Calculated properties

PET-MAD-S 1.6 (machine-learned potential) predicts that Cu₂HgSnSSe₃ (space group Cm) has a bulk modulus of 60 GPa. HISS predicts that Ti₄RuPd (space group P4/mmm) (-1% biaxial strain in the (001) plane) has a lowest optical phonon at the zone centre (negative if imaginary) of 108.4 cm⁻¹. EAM (force field) gives Ti₅MoCo₄ (space group P4/mmm) (-1.5% biaxial strain in the (110) plane) an energy relative to the unstrained cell of 5.381 meV/atom and a mean in-plane stress, positive in tension of -4.062 GPa. HSE06 predicts that LaNi₄Ge (space group Cmmm) has a formation energy of -0.44 eV/atom. r2SCAN predicts that MgYScHfO₆ (space group R3) has a formation energy of -3.61 eV/atom. r2SCAN gives Na₂Pt₂P₂SO₇ (space group Cm) a mean electronic relative permittivity of 3.368 and a long-wavelength refractive index (mean over directions) of 1.835. v2-sregTM gives CuBiOTe (space group P4/nmm) (-0.75% uniaxial strain along [100]) a density of states within about 0.2 eV of the Fermi level of 0.076 states/eV per atom. Measurements on Zn0.6Mg0.4O (alloy, wurtzite, P63mc) find an optical gap of 4.35 eV (film, 298 K, direct-gap plot, excitonic edge, barrier layer, optical transmittance). r2SCAN gives Mg₂Zn₃O₅ (space group I4̄m2) (-1% biaxial strain in the (001) plane) a calculated band gap of 1.88 eV.